When Ge3 Hf2 Sb1 (P4mm) is calculated with DFT (r2SCAN), the ΔE_f is -0.41 eV/atom.
When Ir1 Pt2 Y2 Zr3 (Cmcm) is calculated with DFT (r2SCAN), the magnetization M is 0.00 Bohr magnetons per atom.
We ran r2SCAN+rVV10 on a (11-20)-oriented I1 K1 O6 Sb4 surface (P6/mmm) and found that its E_vac − E_VBM is 5.11 eV.
When anhydrous calcium sulfate (I-4) is calculated with DFT (r2SCAN), the magnetization M is 0.00 Bohr magnetons per atom.
When Si, doped with 10^16.9 cm⁻³ Zn, grown at 1100 °C with 10^−2 bar of hydrogen, annealed at 675 °C is calculated with VASP (PBEsol with hybrid band edges), the log₁₀ of the valence-band hole concentration in cm⁻³ is 16.70 and the supersaturation Δμ is 0.0363 eV.
When the Pt-first type-A NiSi2 contact to 3 × 10²⁰ cm⁻³ doped Si with 2/3 monolayer of Sb in atomic plane 0 is calculated with our DFT code (LDA), the electron SBH is 0.000882 eV, the separation work is 2.18 J/m^2, the depth of the Fermi level in the slab's own bands is 0.00 eV, the base-10 logarithm of the contact resistivity to n-type material is -9.40 Ω cm² and the log10 of the p-type specific contact resistivity is -8.57 Ω cm².
When Pb2(BO3)Br (P321) is calculated with r2SCAN+rVV10, the volume is 20.3 Å³ per atom.
When a (100)-oriented Ga2 Mg1 Y2 surface (P4/mbm) is calculated with DFT (r2SCAN), the work function Φ is 3.69 eV.
We ran HSE06 defect energies with mass action on Nb-doped WS2 (10^20.52 cm⁻³) grown at 1100 °C with an anion share of 0.78 and found that its log₁₀ of the valence-band hole concentration in cm⁻³ is 20.52 and its supersaturation Δμ is -0.0884 eV.
When B9 C2 N7 Rb2 (Cmcm) is calculated with DFT (r2SCAN), the volumetric mass density is 2.24 g/cm^3, the energy above the lowest-energy combination of other phases is -62 meV per atom and the cohesive energy per atom is 6.35 eV/atom.
When gamma-copper monoiodide (F-43m) is calculated with the study of doping limits (r2SCAN, against HSE06's band edges), the p-type Fermi-level pinning energy above the valence-band maximum is -0.51 eV and the n-type doping limit below the CBM is 2.19 eV.
When YOs2RhB2 (Cmmm) (no spin) is calculated with DFT (r2SCAN), the ΔE_f is -0.52 eV/atom.